Simulation summary

Ru2V2CN3 (Cmmm) | DFT (LDA) | density of states within about 0.2 eV of the Fermi level: 0.883 states/eV per atom
TbNiC2 (Amm2) | PBEsol+U | density of states within about 0.2 eV of the Fermi level: 0.324 states/eV per atom | mean Fermi velocity: 3.561 10⁵ m/s | spin polarisation near the Fermi level: 12.09 % | largest spin moment on one atom: 5.947 μB
IrO2 (Pa-3), -3% biaxial strain in the (001) plane | DFT-r2SCAN | density of states within about 0.4 eV of the Fermi level: 0.609 states/eV per atom | energy relative to the unstrained cell: 28.93 meV/atom | mean in-plane stress, positive in tension: -15.63 GPa
MgAg2TeSe4 (Imma, orthorhombic), +1% equibiaxial strain in (010) | TM (remark: doubtful: the k-mesh, or the interpolation on it, may be too coarse) | density of states within about 0.4 eV of the Fermi level: 0.306 states/eV per atom